Computed values

At the DFT (r2SCAN) level, the 119Sn Mössbauer spectrum of Cu2HfSn (space group P63/mmc) shows an isomer shift (IS) at the Sn site relative to CaSnO<sub>3</sub> or SnO<sub>2</sub> of 1.35 mm/s, a Sn quadrupole splitting of 0.28 mm/s, an electric field gradient V<sub>zz</sub> at Sn of -3.39 ×10²¹ V/m² and a Sn-site field-gradient asymmetry parameter of 0.00.
At the DFT (r2SCAN) level, the 119Sn Mössbauer spectrum of Sr3Pt3Sn (space group Cmcm) shows an isomer shift (IS) at the Sn site relative to CaSnO<sub>3</sub> or SnO<sub>2</sub> of 1.79 mm/s, a Sn quadrupole splitting of -0.20 mm/s, an electric field gradient V<sub>zz</sub> at Sn of 2.41 ×10²¹ V/m² and a Sn-site field-gradient asymmetry parameter of 0.06.
At the r2SCAN+rVV10 level, the 119Sn Mössbauer spectrum of SnInCdBr<sub>5</sub> (space group C2/c, No. 15) shows an isomer shift (IS) at the Sn site relative to CaSnO<sub>3</sub> or SnO<sub>2</sub> of 4.23 mm/s, a Sn quadrupole splitting of 0.50 mm/s, an electric field gradient V<sub>zz</sub> at Sn of -5.99 ×10²¹ V/m² and a Sn-site field-gradient asymmetry parameter of 0.08.
At the DFT (r2SCAN) level, the 119Sn Mössbauer spectrum of Au2TiSn (space group P4/mmm) shows an isomer shift (IS) at the Sn site relative to CaSnO<sub>3</sub> or SnO<sub>2</sub> of 1.86 mm/s, a Sn quadrupole splitting of -1.82 mm/s, an electric field gradient V<sub>zz</sub> at Sn of 21.9 ×10²¹ V/m² and a Sn-site field-gradient asymmetry parameter of 0.00.
At the DFT (r2SCAN) level, the 119Sn Mössbauer spectrum of Sn<sub>2</sub>Zn<sub>3</sub>PtRh (space group P6<sub>3</sub>/mmc, No. 194) shows an isomer shift (IS) at the Sn site relative to CaSnO<sub>3</sub> or SnO<sub>2</sub> of 1.75 mm/s, a Sn quadrupole splitting of 0.58 mm/s, an electric field gradient V<sub>zz</sub> at Sn of -7.05 ×10²¹ V/m² and a Sn-site field-gradient asymmetry parameter of 0.00.
At the DFT (r2SCAN) level, the 119Sn Mössbauer spectrum of Sn<sub>2</sub>Pd<sub>9</sub>La (space group P4/mmm, No. 123) shows an isomer shift (IS) at the Sn site relative to CaSnO<sub>3</sub> or SnO<sub>2</sub> of 1.73 mm/s, a Sn quadrupole splitting of 0.17 mm/s, an electric field gradient V<sub>zz</sub> at Sn of -2.02 ×10²¹ V/m² and a Sn-site field-gradient asymmetry parameter of 0.00.
According to DFT (r2SCAN), the 119Sn Mössbauer spectrum of SnV<sub>3</sub>C (space group Cmcm, No. 63) has an isomer shift (IS) at the Sn site relative to CaSnO<sub>3</sub> or SnO<sub>2</sub> of 1.70 mm/s, a Sn quadrupole splitting of -1.53 mm/s, an electric field gradient V<sub>zz</sub> at Sn of 18.1 ×10²¹ V/m² and a Sn-site field-gradient asymmetry parameter of 0.33.
At the DFT (r2SCAN) level, the 119Sn Mössbauer spectrum of Sn<sub>2</sub>PtZr<sub>6</sub> (space group P-62m, No. 189) shows an isomer shift (IS) at the Sn site relative to CaSnO<sub>3</sub> or SnO<sub>2</sub> of 1.70 mm/s, a Sn quadrupole splitting of -1.09 mm/s, an electric field gradient V<sub>zz</sub> at Sn of 13.1 ×10²¹ V/m² and a Sn-site field-gradient asymmetry parameter of 0.00.
At the DFT (r2SCAN) level, the 119Sn Mössbauer spectrum of SnNiAgS<sub>4</sub> (space group Imma, No. 74) shows an isomer shift (IS) at the Sn site relative to CaSnO<sub>3</sub> or SnO<sub>2</sub> of 1.29 mm/s, a Sn quadrupole splitting of 0.57 mm/s, an electric field gradient V<sub>zz</sub> at Sn of -6.81 ×10²¹ V/m² and a Sn-site field-gradient asymmetry parameter of 0.16.
According to r2SCAN+rVV10, the 119Sn Mössbauer spectrum of SnTl<sub>4</sub>Se<sub>3</sub> (space group I4/mcm, No. 140) has an isomer shift (IS) at the Sn site relative to CaSnO<sub>3</sub> or SnO<sub>2</sub> of 3.70 mm/s, a Sn quadrupole splitting of 0.26 mm/s, an electric field gradient V<sub>zz</sub> at Sn of -3.14 ×10²¹ V/m² and a Sn-site field-gradient asymmetry parameter of 0.00.
According to DFT (r2SCAN), the 119Sn Mössbauer spectrum of BaSn2IF5 (space group Pmma) has an isomer shift (IS) at the Sn site relative to CaSnO<sub>3</sub> or SnO<sub>2</sub> of 3.71 mm/s, a Sn quadrupole splitting of 1.49 mm/s, an electric field gradient V<sub>zz</sub> at Sn of -18.0 ×10²¹ V/m² and a Sn-site field-gradient asymmetry parameter of 0.02.
According to r2SCAN+rVV10, the 119Sn Mössbauer spectrum of tin(II) sulfide (space group P6<sub>3</sub>mc, No. 186) has an isomer shift (IS) at the Sn site relative to CaSnO<sub>3</sub> or SnO<sub>2</sub> of 3.28 mm/s, a Sn quadrupole splitting of 0.98 mm/s, an electric field gradient V<sub>zz</sub> at Sn of -11.8 ×10²¹ V/m² and a Sn-site field-gradient asymmetry parameter of 0.00.
According to DFT (r2SCAN), the 119Sn Mössbauer spectrum of SnAlLa (space group P-6m2, No. 187) has an isomer shift (IS) at the Sn site relative to CaSnO<sub>3</sub> or SnO<sub>2</sub> of 1.66 mm/s, a Sn quadrupole splitting of 0.51 mm/s, an electric field gradient V<sub>zz</sub> at Sn of -6.14 ×10²¹ V/m² and a Sn-site field-gradient asymmetry parameter of 0.00.
According to r2SCAN+rVV10, the 119Sn Mössbauer spectrum of C<sub>12</sub>H<sub>9</sub>Cl<sub>3</sub>N<sub>2</sub>Sn (space group P-1, No. 2) has an isomer shift (IS) at the Sn site relative to CaSnO<sub>3</sub> or SnO<sub>2</sub> of 1.08 mm/s, a Sn quadrupole splitting of 1.80 mm/s, an electric field gradient V<sub>zz</sub> at Sn of -21.8 ×10²¹ V/m² and a Sn-site field-gradient asymmetry parameter of 0.03.
At the DFT (r2SCAN) level, the 119Sn Mössbauer spectrum of La3IrGa3Sn2 (space group P-62m) shows an isomer shift (IS) at the Sn site relative to CaSnO<sub>3</sub> or SnO<sub>2</sub> of 2.02 mm/s, a Sn quadrupole splitting of 1.89 mm/s, an electric field gradient V<sub>zz</sub> at Sn of -22.8 ×10²¹ V/m² and a Sn-site field-gradient asymmetry parameter of 0.00.
According to DFT (r2SCAN), the 119Sn Mössbauer spectrum of τ-boride Sn<sub>2</sub>Ni<sub>21</sub>B<sub>6</sub> has an isomer shift (IS) at the Sn site relative to CaSnO<sub>3</sub> or SnO<sub>2</sub> of 1.26 mm/s and a Sn quadrupole splitting of 0.00 mm/s.
According to r2SCAN+rVV10, the 119Sn Mössbauer spectrum of Cs2SnICl3 (space group I4mm) has an isomer shift (IS) at the Sn site relative to CaSnO<sub>3</sub> or SnO<sub>2</sub> of 4.18 mm/s, a Sn quadrupole splitting of 0.31 mm/s, an electric field gradient V<sub>zz</sub> at Sn of -3.78 ×10²¹ V/m² and a Sn-site field-gradient asymmetry parameter of 0.00.
At the DFT (r2SCAN) level, the 119Sn Mössbauer spectrum of ScHfSnC (space group P-3m1) shows an isomer shift (IS) at the Sn site relative to CaSnO<sub>3</sub> or SnO<sub>2</sub> of 2.13 mm/s, a Sn quadrupole splitting of 2.69 mm/s, an electric field gradient V<sub>zz</sub> at Sn of -32.5 ×10²¹ V/m² and a Sn-site field-gradient asymmetry parameter of 0.00.
According to r2SCAN+rVV10, the 119Sn Mössbauer spectrum of SnH<sub>3</sub>SBr<sub>3</sub> (space group Pmc2<sub>1</sub>, No. 26) has an isomer shift (IS) at the Sn site relative to CaSnO<sub>3</sub> or SnO<sub>2</sub> of 4.01 mm/s, a Sn quadrupole splitting of 0.23 mm/s, an electric field gradient V<sub>zz</sub> at Sn of -2.81 ×10²¹ V/m² and a Sn-site field-gradient asymmetry parameter of 0.10.
According to r2SCAN+rVV10, the 119Sn Mössbauer spectrum of SnCdTl<sub>2</sub>S<sub>4</sub> (space group I-42m, No. 121) has an isomer shift (IS) at the Sn site relative to CaSnO<sub>3</sub> or SnO<sub>2</sub> of 1.35 mm/s, a Sn quadrupole splitting of 0.30 mm/s, an electric field gradient V<sub>zz</sub> at Sn of -3.62 ×10²¹ V/m² and a Sn-site field-gradient asymmetry parameter of 0.00.
At the DFT (r2SCAN) level, the 119Sn Mössbauer spectrum of SnZnCa<sub>2</sub> (space group P2<sub>1</sub>/m, No. 11) shows an isomer shift (IS) at the Sn site relative to CaSnO<sub>3</sub> or SnO<sub>2</sub> of 1.85 mm/s, a Sn quadrupole splitting of 0.19 mm/s, an electric field gradient V<sub>zz</sub> at Sn of -2.06 ×10²¹ V/m² and a Sn-site field-gradient asymmetry parameter of 0.75.
At the DFT (r2SCAN) level, the 119Sn Mössbauer spectrum of Sn<sub>2</sub>Au<sub>9</sub>Sr<sub>3</sub> (space group Immm, No. 71) shows an isomer shift (IS) at the Sn site relative to CaSnO<sub>3</sub> or SnO<sub>2</sub> of 2.23 mm/s, a Sn quadrupole splitting of 0.77 mm/s, an electric field gradient V<sub>zz</sub> at Sn of -8.79 ×10²¹ V/m² and a Sn-site field-gradient asymmetry parameter of 0.62.
According to DFT (r2SCAN), the 119Sn Mössbauer spectrum of SnScLa (space group I4/mmm, No. 139) has an isomer shift (IS) at the Sn site relative to CaSnO<sub>3</sub> or SnO<sub>2</sub> of 1.78 mm/s, a Sn quadrupole splitting of 0.05 mm/s, an electric field gradient V<sub>zz</sub> at Sn of -0.60 ×10²¹ V/m² and a Sn-site field-gradient asymmetry parameter of 0.00.
According to r2SCAN+rVV10, the 119Sn Mössbauer spectrum of BiSn<sub>2</sub>Y (space group P4/mmm, No. 123) has an isomer shift (IS) at the Sn site relative to CaSnO<sub>3</sub> or SnO<sub>2</sub> of 2.58 mm/s, a Sn quadrupole splitting of -1.03 mm/s, an electric field gradient V<sub>zz</sub> at Sn of 12.4 ×10²¹ V/m² and a Sn-site field-gradient asymmetry parameter of 0.00.
At the DFT (r2SCAN) level, the 119Sn Mössbauer spectrum of SnSr (space group Cmcm, No. 63) shows an isomer shift (IS) at the Sn site relative to CaSnO<sub>3</sub> or SnO<sub>2</sub> of 1.98 mm/s, a Sn quadrupole splitting of 1.69 mm/s, an electric field gradient V<sub>zz</sub> at Sn of -19.4 ×10²¹ V/m² and a Sn-site field-gradient asymmetry parameter of 0.53.
At the r2SCAN+rVV10 level, the 119Sn Mössbauer spectrum of SnNp<sub>2</sub>Cs<sub>2</sub>Se<sub>6</sub> (space group C2/m, No. 12) shows an isomer shift (IS) at the Sn site relative to CaSnO<sub>3</sub> or SnO<sub>2</sub> of 3.83 mm/s, a Sn quadrupole splitting of 0.13 mm/s, an electric field gradient V<sub>zz</sub> at Sn of -1.54 ×10²¹ V/m² and a Sn-site field-gradient asymmetry parameter of 0.39.
According to DFT (r2SCAN), the 119Sn Mössbauer spectrum of Sr2SnIrO6 (space group P21/c) has an isomer shift (IS) at the Sn site relative to CaSnO<sub>3</sub> or SnO<sub>2</sub> of 0.14 mm/s, a Sn quadrupole splitting of 0.35 mm/s, an electric field gradient V<sub>zz</sub> at Sn of -4.15 ×10²¹ V/m² and a Sn-site field-gradient asymmetry parameter of 0.30.
According to DFT (r2SCAN), the 119Sn Mössbauer spectrum of β-tin(II) fluoride has an isomer shift (IS) at the Sn site relative to CaSnO<sub>3</sub> or SnO<sub>2</sub> of 3.50 mm/s, a Sn quadrupole splitting of 1.84 mm/s, an electric field gradient V<sub>zz</sub> at Sn of -22.1 ×10²¹ V/m² and a Sn-site field-gradient asymmetry parameter of 0.18.
At the r2SCAN+rVV10 level, the 119Sn Mössbauer spectrum of Cs2Sn2Sb2Te (space group C2/m) shows an isomer shift (IS) at the Sn site relative to CaSnO<sub>3</sub> or SnO<sub>2</sub> of 2.58 mm/s, a Sn quadrupole splitting of 0.15 mm/s, an electric field gradient V<sub>zz</sub> at Sn of -1.85 ×10²¹ V/m² and a Sn-site field-gradient asymmetry parameter of 0.12.
According to DFT (r2SCAN), the 119Sn Mössbauer spectrum of SnY<sub>6</sub>Se<sub>3</sub>S<sub>2</sub> (space group C2/m, No. 12) has an isomer shift (IS) at the Sn site relative to CaSnO<sub>3</sub> or SnO<sub>2</sub> of 1.91 mm/s, a Sn quadrupole splitting of 0.15 mm/s, an electric field gradient V<sub>zz</sub> at Sn of -1.80 ×10²¹ V/m² and a Sn-site field-gradient asymmetry parameter of 0.50.
At the DFT (r2SCAN) level, the 119Sn Mössbauer spectrum of Ca2Ir2Sn (space group C2/c) shows an isomer shift (IS) at the Sn site relative to CaSnO<sub>3</sub> or SnO<sub>2</sub> of 1.68 mm/s, a Sn quadrupole splitting of 1.47 mm/s, an electric field gradient V<sub>zz</sub> at Sn of -17.6 ×10²¹ V/m² and a Sn-site field-gradient asymmetry parameter of 0.24.
According to DFT (r2SCAN), the 119Sn Mössbauer spectrum of Sn<sub>4</sub>Rh (space group I4<sub>1</sub>/acd, No. 142) has an isomer shift (IS) at the Sn site relative to CaSnO<sub>3</sub> or SnO<sub>2</sub> of 2.28 mm/s, a Sn quadrupole splitting of -1.00 mm/s, an electric field gradient V<sub>zz</sub> at Sn of 11.0 ×10²¹ V/m² and a Sn-site field-gradient asymmetry parameter of 0.79.